Relaxed structures from a DFT study of NO adsorbed on Si(100)-(2×1), with one NH2 and one H on each dimer, and every NH2 on the same side of the row

They can include metastable forms and reference structures, such as a clean host or a free molecule. Learned potentials proposed many of the starting structures, and made any amorphous part.

A slab (H28N5OSi56, net moment 1 μB), relaxed in r2SCAN+rVV10 with the first 32 atoms held:
90
Lattice="10.8715 0 0 0 10.8715 0 0 0 28" pbc="T T F"
H 0.806 0.806 5.006
H 6.239 0.804 5
H 1.912 1.912 5.006
H 7.35 1.914 5
H 3.524 3.524 5.006
H 8.957 3.522 5
H 4.63 4.63 5.006
H 10.068 4.632 5
H 0.804 6.239 5
H 6.242 6.242 5.006
H 7.348 7.348 5.006
H 1.914 7.35 5
H 3.522 8.957 5
H 8.959 8.959 5.006
H 4.632 10.068 5
H 10.066 10.066 5.006
Si 0 0 5.928
Si 5.436 0 5.928
Si 2.718 2.718 5.928
Si 8.154 2.718 5.928
Si 0 5.436 5.928
Si 5.436 5.436 5.928
Si 2.718 8.154 5.928
Si 8.154 8.154 5.928
Si 4.077 1.359 7.287
Si 9.513 1.359 7.287
Si 1.359 4.077 7.287
Si 6.795 4.077 7.287
Si 4.077 6.795 7.287
Si 9.513 6.795 7.287
Si 1.359 9.513 7.287
Si 6.795 9.513 7.287
Si 8.131 0.025 8.644
Si 5.459 2.698 8.643
Si 10.847 2.742 8.643
Si 8.174 5.414 8.644
Si 2.696 5.46 8.645
Si 0.024 8.132 8.643
Si 5.413 8.176 8.644
Si 2.74 10.847 8.643
Si 1.356 1.356 9.915
Si 4.081 4.082 9.921
Si 6.792 6.794 9.923
Si 9.515 9.514 9.918
Si 6.794 1.362 10.082
Si 9.509 4.077 10.081
Si 1.36 6.797 10.083
Si 4.074 9.509 10.082
Si 2.724 2.71 11.224
Si 8.161 8.15 11.231
Si 0.002 10.87 11.24
Si 5.438 5.436 11.251
Si 8.158 2.715 11.485
Si 0.002 5.434 11.476
Si 2.724 8.146 11.489
Si 5.441 10.864 11.474
Si 9.602 1.296 12.732
Si 4.005 1.425 12.714
Si 1.447 4.005 12.706
Si 6.726 4.147 12.735
Si 9.441 6.865 12.725
Si 6.889 9.448 12.715
Si 1.286 9.582 12.728
Si 4.169 6.734 12.75
Si 2.211 0.509 13.936
Si 4.926 3.213 13.935
Si 7.647 5.947 13.949
Si 10.358 8.662 13.94
Si 0.526 2.24 13.966
Si 3.225 4.94 13.957
Si 5.967 7.687 13.98
Si 8.668 10.391 13.969
H 2.594 0.136 15.336
H 5.296 2.803 15.325
H 8.043 5.572 15.343
H 10.738 8.282 15.338
N 8.345 0.01 15.608
N 0.236 2.76 15.607
N 2.832 5.388 15.597
N 5.688 8.235 15.607
H 7.872 0.897 15.728
H 10.537 3.59 15.71
H 5.193 9.112 15.707
H 2.491 6.324 15.767
H 2.295 4.72 16.138
H 10.763 2.05 16.242
H 7.904 10.188 16.2
H 5.318 7.561 16.27
O 5.562 4.874 17.142
N 4.743 5.659 17.354

A slab (H28N5OSi56, net moment 1 μB), relaxed in r2SCAN+rVV10 with the first 32 atoms held:
90
Lattice="10.8715 0 0 0 10.8715 0 0 0 28" pbc="T T F"
H 0.806 0.806 5.006
H 6.239 0.804 5
H 1.912 1.912 5.006
H 7.35 1.914 5
H 3.524 3.524 5.006
H 8.957 3.522 5
H 4.63 4.63 5.006
H 10.068 4.632 5
H 0.804 6.239 5
H 6.242 6.242 5.006
H 7.348 7.348 5.006
H 1.914 7.35 5
H 3.522 8.957 5
H 8.959 8.959 5.006
H 4.632 10.068 5
H 10.066 10.066 5.006
Si 0 0 5.928
Si 5.436 0 5.928
Si 2.718 2.718 5.928
Si 8.154 2.718 5.928
Si 0 5.436 5.928
Si 5.436 5.436 5.928
Si 2.718 8.154 5.928
Si 8.154 8.154 5.928
Si 4.077 1.359 7.287
Si 9.513 1.359 7.287
Si 1.359 4.077 7.287
Si 6.795 4.077 7.287
Si 4.077 6.795 7.287
Si 9.513 6.795 7.287
Si 1.359 9.513 7.287
Si 6.795 9.513 7.287
Si 8.132 0.022 8.643
Si 5.454 2.697 8.646
Si 10.85 2.742 8.643
Si 8.18 5.413 8.641
Si 2.695 5.457 8.643
Si 0.023 8.128 8.643
Si 5.414 8.177 8.642
Si 2.738 10.855 8.647
Si 1.36 1.372 9.931
Si 4.069 4.077 9.928
Si 6.799 6.794 9.916
Si 9.515 9.509 9.919
Si 6.798 1.363 10.078
Si 9.52 4.081 10.08
Si 1.354 6.784 10.08
Si 4.073 9.511 10.077
Si 5.443 5.433 11.23
Si 8.158 8.148 11.239
Si 0.002 10.87 11.233
Si 2.71 2.731 11.269
Si 8.169 2.716 11.475
Si 0.01 5.422 11.493
Si 2.718 8.139 11.469
Si 5.442 10.866 11.465
Si 9.608 1.298 12.726
Si 4.018 1.422 12.718
Si 6.736 4.15 12.715
Si 4.169 6.731 12.713
Si 9.451 6.863 12.741
Si 6.883 9.454 12.716
Si 1.288 9.572 12.708
Si 1.438 4.021 12.804
Si 2.232 0.477 13.921
Si 4.954 3.208 13.929
Si 7.626 5.956 13.939
Si 10.355 8.683 13.931
Si 0.533 2.184 14
Si 3.292 4.952 13.989
Si 5.945 7.687 13.956
Si 8.664 10.401 13.96
N 10.762 5.39 14.832
H 2.607 0.089 15.319
H 5.337 2.833 15.329
H 7.958 5.585 15.35
H 10.733 8.332 15.336
N 8.34 0.003 15.604
N 3.131 5.456 15.649
N 5.632 8.182 15.598
H 7.895 0.901 15.74
N 0.249 2.482 15.693
H 5.131 9.054 15.714
H 2.584 6.291 15.816
H 10.44 3.189 15.933
O 0.068 5.602 15.956
H 0.052 1.648 16.233
H 5.215 7.478 16.195
H 7.884 10.183 16.187
H 2.843 4.745 16.31

A slab (H28N5OSi56, net moment 1 μB), relaxed in r2SCAN+rVV10 with the first 32 atoms held:
90
Lattice="10.8715 0 0 0 10.8715 0 0 0 28" pbc="T T F"
H 0.806 0.806 5.006
H 6.239 0.804 5
H 1.912 1.912 5.006
H 7.35 1.914 5
H 3.524 3.524 5.006
H 8.957 3.522 5
H 4.63 4.63 5.006
H 10.068 4.632 5
H 0.804 6.239 5
H 6.242 6.242 5.006
H 7.348 7.348 5.006
H 1.914 7.35 5
H 3.522 8.957 5
H 8.959 8.959 5.006
H 4.632 10.068 5
H 10.066 10.066 5.006
Si 0 0 5.928
Si 5.436 0 5.928
Si 2.718 2.718 5.928
Si 8.154 2.718 5.928
Si 0 5.436 5.928
Si 5.436 5.436 5.928
Si 2.718 8.154 5.928
Si 8.154 8.154 5.928
Si 4.077 1.359 7.287
Si 9.513 1.359 7.287
Si 1.359 4.077 7.287
Si 6.795 4.077 7.287
Si 4.077 6.795 7.287
Si 9.513 6.795 7.287
Si 1.359 9.513 7.287
Si 6.795 9.513 7.287
Si 8.132 0.024 8.643
Si 5.456 2.702 8.646
Si 10.85 2.74 8.643
Si 8.172 5.414 8.646
Si 2.696 5.46 8.643
Si 0.026 8.13 8.642
Si 5.413 8.175 8.643
Si 2.741 10.846 8.643
Si 1.361 1.356 9.919
Si 4.077 4.089 9.931
Si 6.787 6.794 9.928
Si 9.517 9.512 9.916
Si 6.79 1.357 10.077
Si 9.517 4.081 10.078
Si 1.366 6.798 10.08
Si 4.071 9.502 10.08
Si 2.72 2.717 11.234
Si 8.161 8.15 11.23
Si 0.004 10.866 11.239
Si 5.428 5.448 11.268
Si 8.161 2.712 11.465
Si 0.015 5.434 11.476
Si 2.728 8.14 11.492
Si 5.436 10.856 11.469
Si 9.601 1.3 12.716
Si 4.006 1.418 12.709
Si 1.454 4.016 12.727
Si 6.736 4.14 12.718
Si 9.454 6.868 12.716
Si 6.887 9.448 12.713
Si 1.297 9.58 12.741
Si 4.157 6.739 12.803
Si 2.201 0.528 13.931
Si 4.95 3.195 13.921
Si 7.672 5.925 13.929
Si 10.343 8.674 13.939
Si 0.51 2.247 13.961
Si 3.253 4.903 14.001
Si 6.01 7.67 13.989
Si 8.662 10.405 13.956
N 2.619 8.117 14.824
H 2.577 0.176 15.336
H 5.327 2.807 15.32
H 8.055 5.55 15.329
H 10.676 8.304 15.349
N 8.347 0.028 15.597
N 0.187 2.72 15.606
N 5.848 8.173 15.649
H 7.847 0.9 15.713
H 10.616 3.618 15.743
N 2.974 5.204 15.693
H 5.298 9.006 15.816
H 2.304 5.92 15.938
O 2.784 8.317 15.953
H 10.602 2.028 16.188
H 2.774 4.374 16.239
H 7.925 10.195 16.193
H 5.559 7.46 16.308

A slab (H28N5OSi56, net moment 1 μB), relaxed in r2SCAN+rVV10 with the first 32 atoms held:
90
Lattice="10.8715 0 0 0 10.8715 0 0 0 28" pbc="T T F"
H 0.806 0.806 5.006
H 6.239 0.804 5
H 1.912 1.912 5.006
H 7.35 1.914 5
H 3.524 3.524 5.006
H 8.957 3.522 5
H 4.63 4.63 5.006
H 10.068 4.632 5
H 0.804 6.239 5
H 6.242 6.242 5.006
H 7.348 7.348 5.006
H 1.914 7.35 5
H 3.522 8.957 5
H 8.959 8.959 5.006
H 4.632 10.068 5
H 10.066 10.066 5.006
Si 0 0 5.928
Si 5.436 0 5.928
Si 2.718 2.718 5.928
Si 8.154 2.718 5.928
Si 0 5.436 5.928
Si 5.436 5.436 5.928
Si 2.718 8.154 5.928
Si 8.154 8.154 5.928
Si 4.077 1.359 7.287
Si 9.513 1.359 7.287
Si 1.359 4.077 7.287
Si 6.795 4.077 7.287
Si 4.077 6.795 7.287
Si 9.513 6.795 7.287
Si 1.359 9.513 7.287
Si 6.795 9.513 7.287
Si 8.132 0.021 8.643
Si 5.459 2.695 8.644
Si 10.861 2.737 8.641
Si 8.164 5.42 8.645
Si 2.694 5.461 8.644
Si 0.021 8.133 8.643
Si 5.417 8.168 8.648
Si 2.739 10.857 8.641
Si 1.371 1.366 9.937
Si 4.082 4.083 9.918
Si 9.509 9.51 9.922
Si 6.779 6.78 9.951
Si 6.795 1.355 10.079
Si 9.519 4.081 10.053
Si 1.36 6.802 10.08
Si 4.077 9.518 10.065
Si 8.149 8.151 11.246
Si 0.009 10.863 11.238
Si 2.746 2.732 11.255
Si 5.412 5.415 11.286
Si 8.185 2.709 11.446
Si 10.858 5.439 11.46
Si 2.727 8.167 11.466
Si 5.442 10.852 11.474
Si 9.592 1.279 12.714
Si 4.003 1.401 12.726
Si 1.396 3.991 12.7
Si 6.782 4.128 12.707
Si 4.134 6.758 12.743
Si 9.432 6.86 12.729
Si 6.868 9.432 12.744
Si 1.293 9.582 12.728
Si 2.188 0.516 13.944
Si 10.356 8.665 13.931
Si 0.465 2.238 13.969
Si 5.246 2.926 14.015
Si 2.879 5.226 14.032
Si 7.65 5.926 13.958
Si 5.954 7.645 13.995
Si 8.661 10.387 13.969
N 4.214 4.226 14.718
H 5.879 2.278 15.2
H 2.577 0.137 15.34
H 8.048 5.558 15.349
H 1.127 6.226 15.279
H 10.725 8.298 15.337
N 2.026 5.787 15.418
N 10.81 2.812 15.508
N 8.385 0.035 15.608
N 5.703 8.116 15.65
H 7.87 0.899 15.723
O 4.8 4.881 15.695
H 5.143 8.939 15.822
H 0.527 3.471 16.001
H 10.366 2.162 16.141
H 2.557 6.277 16.127
H 8.005 10.211 16.238
H 5.415 7.367 16.268

A slab (H28N5OSi56, net moment 1 μB), relaxed in r2SCAN+rVV10 with the first 32 atoms held:
90
Lattice="10.8715 0 0 0 10.8715 0 0 0 28" pbc="T T F"
H 0.806 0.806 5.006
H 6.239 0.804 5
H 1.912 1.912 5.006
H 7.35 1.914 5
H 3.524 3.524 5.006
H 8.957 3.522 5
H 4.63 4.63 5.006
H 10.068 4.632 5
H 0.804 6.239 5
H 6.242 6.242 5.006
H 7.348 7.348 5.006
H 1.914 7.35 5
H 3.522 8.957 5
H 8.959 8.959 5.006
H 4.632 10.068 5
H 10.066 10.066 5.006
Si 0 0 5.928
Si 5.436 0 5.928
Si 2.718 2.718 5.928
Si 8.154 2.718 5.928
Si 0 5.436 5.928
Si 5.436 5.436 5.928
Si 2.718 8.154 5.928
Si 8.154 8.154 5.928
Si 4.077 1.359 7.287
Si 9.513 1.359 7.287
Si 1.359 4.077 7.287
Si 6.795 4.077 7.287
Si 4.077 6.795 7.287
Si 9.513 6.795 7.287
Si 1.359 9.513 7.287
Si 6.795 9.513 7.287
Si 8.132 0.023 8.644
Si 5.458 2.696 8.643
Si 10.849 2.741 8.644
Si 8.176 5.414 8.643
Si 2.695 5.46 8.644
Si 0.023 8.132 8.643
Si 5.412 8.177 8.644
Si 2.74 10.849 8.644
Si 1.36 1.359 9.921
Si 4.078 4.079 9.919
Si 6.794 6.795 9.92
Si 9.514 9.513 9.921
Si 6.793 1.359 10.08
Si 9.512 4.078 10.081
Si 1.359 6.797 10.082
Si 4.075 9.511 10.082
Si 2.721 2.718 11.236
Si 5.439 5.435 11.24
Si 8.156 8.152 11.237
Si 0.005 10.868 11.241
Si 8.159 2.712 11.477
Si 0.006 5.432 11.478
Si 2.725 8.146 11.486
Si 5.441 10.863 11.478
Si 9.602 1.296 12.727
Si 4.011 1.429 12.719
Si 1.453 4.018 12.726
Si 6.726 4.144 12.722
Si 4.17 6.731 12.736
Si 9.444 6.864 12.721
Si 6.885 9.448 12.729
Si 1.29 9.579 12.732
Si 2.205 0.519 13.925
Si 4.929 3.222 13.935
Si 7.649 5.939 13.934
Si 10.355 8.661 13.94
Si 0.516 2.246 13.965
Si 3.242 4.952 13.975
Si 5.965 7.67 13.974
Si 8.672 10.394 13.969
H 2.588 0.165 15.332
H 5.309 2.84 15.333
H 8.03 5.561 15.333
H 10.717 8.278 15.341
N 8.364 0.016 15.613
N 0.214 2.738 15.61
N 2.938 5.431 15.619
N 5.679 8.15 15.624
H 7.861 0.886 15.729
H 10.591 3.612 15.731
H 2.497 6.329 15.763
H 5.133 8.99 15.766
H 10.673 2.038 16.215
H 2.499 4.74 16.216
H 5.32 7.426 16.236
H 7.947 10.185 16.213
O 2.243 8.497 16.88
N 2.921 9.412 17.036

A slab (H28N4Si56), relaxed in r2SCAN+rVV10 with the first 32 atoms held:
88
Lattice="10.8715 0 0 0 10.8715 0 0 0 28" pbc="T T F"
H 0.806 0.806 5.006
H 6.239 0.804 5
H 1.912 1.912 5.006
H 7.35 1.914 5
H 3.524 3.524 5.006
H 8.957 3.522 5
H 4.63 4.63 5.006
H 10.068 4.632 5
H 0.804 6.239 5
H 6.242 6.242 5.006
H 7.348 7.348 5.006
H 1.914 7.35 5
H 3.522 8.957 5
H 8.959 8.959 5.006
H 4.632 10.068 5
H 10.066 10.066 5.006
Si 0 0 5.928
Si 5.436 0 5.928
Si 2.718 2.718 5.928
Si 8.154 2.718 5.928
Si 0 5.436 5.928
Si 5.436 5.436 5.928
Si 2.718 8.154 5.928
Si 8.154 8.154 5.928
Si 4.077 1.359 7.287
Si 9.513 1.359 7.287
Si 1.359 4.077 7.287
Si 6.795 4.077 7.287
Si 4.077 6.795 7.287
Si 9.513 6.795 7.287
Si 1.359 9.513 7.287
Si 6.795 9.513 7.287
Si 8.131 0.024 8.643
Si 5.458 2.699 8.644
Si 10.848 2.741 8.644
Si 8.173 5.415 8.644
Si 2.695 5.459 8.644
Si 0.025 8.132 8.643
Si 5.412 8.177 8.645
Si 2.741 10.846 8.642
Si 1.36 1.357 9.916
Si 4.079 4.082 9.923
Si 6.791 6.794 9.925
Si 9.515 9.513 9.917
Si 6.794 1.361 10.079
Si 9.51 4.079 10.081
Si 1.362 6.797 10.082
Si 4.074 9.509 10.084
Si 2.726 2.709 11.23
Si 8.161 8.149 11.233
Si 0.007 10.865 11.236
Si 5.43 5.441 11.253
Si 8.154 2.717 11.481
Si 0.003 5.436 11.476
Si 2.727 8.142 11.49
Si 5.442 10.866 11.473
Si 9.595 1.288 12.718
Si 4.007 1.419 12.721
Si 1.433 3.995 12.707
Si 6.724 4.15 12.731
Si 9.445 6.867 12.728
Si 6.885 9.447 12.715
Si 1.292 9.58 12.726
Si 4.153 6.722 12.763
Si 2.201 0.515 13.928
Si 4.928 3.217 13.935
Si 7.652 5.943 13.944
Si 10.361 8.667 13.94
Si 0.487 2.239 13.96
Si 3.203 4.906 13.967
Si 5.97 7.673 13.967
Si 8.665 10.392 13.965
H 2.585 0.137 15.328
H 5.298 2.845 15.34
H 8.017 5.576 15.348
H 10.737 8.288 15.34
N 10.844 2.783 15.521
N 8.341 0.042 15.598
N 2.666 5.14 15.617
N 5.73 8.198 15.618
H 7.843 0.919 15.684
H 1.929 5.82 15.759
H 5.092 8.972 15.758
H 10.372 2.112 16.113
H 0.645 3.324 16.051
H 7.893 10.226 16.192
H 3.377 5.27 16.324
H 5.546 7.487 16.312
